r2SCAN+rVV10 run on CoCp2 adsorbed on hydroxylated hexagonal La2O3(0001), with 10.0 OH per nm², molecular adsorption, coverage 0.83 nm⁻² (remark: one of several forms of this termination; the surface is metastable, as it has a lower form) finished: total Bader charge summed over the adsorbate atoms, net of nuclear charge = -0.02 e, vacuum energy level shift on adsorption = -0.11 eV, adsorbate magnetic moment, Hirshfeld spin analysis, magnitude = 0.98 Bohr magnetons
optB88-vdW//r2SCAN+rVV10 run on clean (110) surface of tungsten, reaction MoOF4 → MoF4* + O* at a full inhibitor layer of acetylacetone (enol) (bound by Hacac → C5H7O2* + ½ H2; 2.7 per nm²), less one molecule per cell,, A = 1.48 nm² per cell (remark: not checked against measurements; its electronic state is in doubt) finished: apparent activation energy relative to the separated reactants = -3.78 eV, barrier height measured from the adsorbed state = 0.30 eV, E_TS(inhibited) − E_TS(uninhibited), each at its best site = -0.15 eV, reaction energy from the separated reactants to the adsorbed products = -4.62 eV
HSE06 hybrid DFT run on self-trapped holes (a peroxide at charge +2) in amorphous Ga-Zn oxide (Ga:Zn = 1:1), on atoms within a few Å of an O site at the top of the valence band, originally bonded to Zn at 1.90 Å, Zn at 1.91 Å, Zn at 1.93 Å, Fermi level at the conduction band minimum, against the perfect film (remark: a learned potential made the glass; not checked against measurements, and a related check on crystals missed; a single hole may be bound too weakly; one site in one model) finished: charged-state formation energy (q = +1) = 2.51 eV
r2SCAN on HSE06 geometries run on α-quartz SiO2, Fe in an interstitial position, charge +2, spin 2, about C1 symmetry, nucleus: O with 2 Si at 1.64 to 1.66 Å, 2.46 Å from the atom with the most spin (remark: in a test radical the isotropic part was over 25% off the all-electron value) finished: ¹⁷O hyperfine coupling (A_xx + A_yy + A_zz)/3 = -6.55 MHz, uniaxial hyperfine constant b of the oxygen-17 nucleus (A∥ = a + 2b) = -1.78 MHz
LAK ΔSCF on r2SCAN geometries run on amorphous 1:3:2 indium-gallium-zinc oxide, O atom (neighbours Ga at 1.88 Å (which has 3 O), Ga at 1.96 Å (4 O), In at 2.24 Å (6 O), In at 2.43 Å (6 O); 2.19 Å from the defect) at an O vacancy holding one H (charge +1; as H on metal; the missing O was bonded to 2 Ga and 1 Zn; nearest metals Ga at 1.7 Å, Zn at 1.9 Å, Ga at 2.1 Å, Ga at 2.9 Å and In at 3.5 Å) (remark: not checked against measurements; a learned potential made the glass; without the cell's charged background, about 0.2 eV higher per unit of positive charge) finished: ΔE_B(O 1s) with respect to the pristine-film O average = 0.59 eV
HISS run on N_O defect in a-In-Ga-Zn-O with a cation ratio of In:Ga:Zn = 2:1:3, threefold O site in the pristine host, with Ga at 1.89 Å and In at 2.09 and 2.19 Å (remark: a learned potential made the glass; not checked against measurements, and a related check on crystals missed; a single hole may be bound too weakly; one site in one model; may include the glass's own relaxation) finished: E_CBM - E(+1/0) = 0.86 eV, E_CBM - E(0/-1) = 0.41 eV, E(+1/0) - E_VBM = 2.14 eV, E(0/-1) - E_VBM = 2.59 eV
r2SCAN-D4//ωB97X-D3(BJ) run on gas-phase dissociation GeH(NMe2) → GeH + NMe2 (remark: not checked against measurements) finished: D_0 = 3.19 eV
DFT-LDA run on tetragonal (P42/nmc) HfO2 with Bi on 6.25% of the cation sites and compensating vacancies on 1.56% of the O sites, stress-free, one quasi-random Hf30Bi2O63 cell (remark: not checked against measurements; the tetragonal cell is distorted, and is tetragonal only on average) finished: shortest edge length of the pseudo-cubic unit cell = 5.048 Å, intermediate pseudocubic lattice parameter = 5.057 Å, longest pseudocubic axis = 5.108 Å
r2SCAN + SOC + Boltzmann transport with a constant mean free path run on Li-Pt-In compound LiPtIn2 (space group Fm-3m, #225), r2SCAN-relaxed structure (remark: not checked against measurements) finished: relative resistivity change in a transverse magnetic field (orbital effect, averaged over three axes, B times mean free path of 100 T nm) = 0.56 %, relative resistivity change in a transverse magnetic field (orbital effect, averaged over three axes, B times mean free path of 1000 T nm) = 22 %, three-axis-averaged longitudinal orbital magnetoresistance at Bλ = 100 T·nm = 0.51 %, three-axis-averaged longitudinal orbital magnetoresistance at Bλ = 1000 T·nm = 18 %
r2SCAN with semicore states run on amorphous In-Zn oxide (In:Zn = 1:3), O atom (bonded to 1 In and 3 Zn at 1.96 to 2.23 Å), defect-free, quenched sample 4 (remark: such values missed their lab check; a learned potential made the glass) finished: electric quadrupole coupling constant C_Q of the O-17 nucleus = -1.69 MHz
HSE06 ΔSCF on r2SCAN geometries run on reduced-density amorphous InGaZnO4 (ρ = 5.24 g cm⁻³), In atom (with a share of the trapped electrons; neighbours O at 2.08, 2.20, 2.25 and 2.32 Å; nearest metal In at 2.74 Å; 4.47 Å from the defect) at interstitial H (charge -1; as a hydroxyl; nearest metals Zn at 2.5 Å, In at 2.7 Å, In at 2.7 Å, Zn at 3.1 Å and In at 3.3 Å) (remark: not checked against measurements; a learned potential made the glass; it may ionize in a larger cell; metals trap two of the electrons, and in HSE06 such forms are almost never as stable as charge +1; includes a lasting rearrangement of the glass; without the cell's charged background, about 0.2 eV higher per unit of positive charge) finished: ΔE_B(In 3d) with respect to the pristine-film In average = -0.83 eV
TASK on r2SCAN geometries run on silicon (space group Fd-3m) substitutionally doped with arsenic to 7.7×10²⁰ atoms/cm³ (1.56 atomic percent), non-SOC calculation, ordered array of neutral impurities, host at its undoped r2SCAN lattice constants (remark: the same calculation in HSE06 missed its lab check) finished: E_F − E_V = 1.231 eV, optical effective mass of the conduction electrons = 0.358 m0, bare plasma energy = 1.73 eV
PBE0-D3(BJ)//ωB97X-D3(BJ) run on polar dissociation of Al2Cl6(g) to AlCl3⁺ + AlCl3⁻ by electron collision (remark: not checked against measurements) finished: thermodynamic energy threshold E_thr at 0 K = 11.15 eV
B3LYP-D4/C-PCM run on aqueous cleavage of the Si-O bond of SiF3-OSO2OH (a cluster model of SiO2 in sulfuric acid) by water, associative mechanism, in pure water, 3 extra water molecules treated explicitly (remark: this method missed its lab check) finished: G(top) − G(bottom) at 25 °C for the two points that set the ωB97M-V barrier = 15.3 kJ/mol
r2SCAN+rVV10 run on Li/Zr co-doped zinc-blende GaN (2.08% Li and 4.17% Zr, as fractions of cation sites), zero external stress, random alloy modelled by one Ga45Zr2LiN48 SQS finished: effective coordination of Ga atoms = 4.0, average bond length l_av of Ga = 1.946 Å, effective coordination of Li atoms = 4.0, average bond length l_av of Li = 2.030 Å, effective coordination of Zr atoms = 4.0, average bond length l_av of Zr = 2.053 Å
r2SCAN ΔSCF on r2SCAN+rVV10 geometries run on hydroxylated wurtzite ZnO(0001), with 5.6 bridging OH per nm², surface O atom (bonded to 2 H and Zn; donating an H bond to Br, donating an H bond to O; 0.6 Å above the adsorbate-free surface's top heavy atom) beside reacted HBr (split into Br (on Zn) and H (on O)), coverage 0.92 per nm² (remark: its lab check passed, but had no case like this; the slab has an unscreened polarization field; the slab's own field lowers the top's lines by roughly 0.2 eV against the substrate's; other products may be lower) finished: binding energy E_b of the oxygen 1s level with respect to the vacuum level of the surface without adsorbates (calibrated to one measured line) = 536.30 eV, O 1s core-level shift with respect to the substrate line = 3.02 eV, initial-state part of BE(O 1s) − BE(substrate O 1s) = 1.27 eV
ωB97M-V//ωB97X-D3(BJ) run on unimolecular decomposition of MnS⁻ to Mn and S⁻ in vacuum (remark: not checked against measurements; a ground state's spin is unsure) finished: D(0 K) = 2.42 eV
r2SCAN+rVV10 run on cristobalite-like GeSe2 (space group I-42d, #122), substitutional vanadium impurity at the Ge site finished: V–Se nearest-neighbour bond length for charge +1 = 2.29 Å, V dopant offset from the lattice site at q = +1 = 0.03 Å, V–Se nearest-neighbour bond length for charge 0 = 2.33 Å, V dopant offset from the lattice site at q = 0 = 0.02 Å, V–Se nearest-neighbour bond length for charge -1 = 2.40 Å, V dopant offset from the lattice site at q = -1 = 0.01 Å
rev-vdW-DF2 run on platinum substituting for a single nickel atom 0.7 Å beneath the nickel-terminated (100) surface of delta-Ni2Si, unit cell with b < a < c (remark: this method missed its lab check on pure metals; the clean slab may be magnetic) finished: Pt_Ni defect formation energy (μ_Pt from solid Pt, μ_Ni from ferromagnetic bulk Ni) = -0.38 eV
GGA-PBEsol run on wurtzite Al0.75Sc0.25N with La on 16.7% of the cation sites, stress-free, one quasi-random Al28Sc12La8N48 cell, single domain (remark: not checked against measurements) finished: elastic stiffness coefficient c11 (Voigt notation) = 210 GPa, elastic stiffness coefficient c12 (Voigt notation) = 127 GPa, elastic stiffness coefficient c13 (Voigt notation) = 114 GPa, elastic stiffness coefficient c33 (Voigt notation) = 195 GPa, elastic stiffness coefficient c44 (Voigt notation) = 61 GPa
r2SCAN+rVV10 run on rock salt Al0.67Sc0.33N with compensating vacancies on 4.17% of the cation sites and compensating vacancies on 4.17% of the N sites, zero external stress, random alloy modelled by one Al30Sc16N46 SQS finished: V/N_cation = 18.85 Å³
PBE0-D3(BJ)//ωB97X-D3(BJ) run on gaseous HfF2, name: hafnium difluoride (remark: not checked against measurements; the spin-orbit correction may lower a closed shell slightly too much) finished: IE_v = 7.84 eV, adiabatic ionization energy = 7.52 eV, vertical EA = 0.87 eV, AEA = 0.91 eV
optB88-vdW//rev-vdW-DF2 run on reaction Ta((CH3)3CN)(N(CH3)2)2(NH2)* + H* → Ta((CH3)3CN)(N(CH3)2)(NH2)* + HN(CH3)2* on N-terminated ε-TaN(10-11) (remark: this method puts whole depositions too far uphill) finished: reaction energy with each species adsorbed separately = -0.53 eV
PBEsol on rescaled r2SCAN geometries run on zirconium silicide ZrSi2 (space group Cmcm, #63), H bound to the Si vacancy, most favorable of the nonequivalent Si sites, H surrounded by 2 Zr and 2 Si atoms (remark: not checked against measurements) finished: interstitial H–vacancy binding energy without zero-point correction (positive = attractive) = 1.02 eV, zero-point-corrected vacancy binding energy E_bind of interstitial H (ZPE from r2SCAN, positive when binding is favorable) = 1.06 eV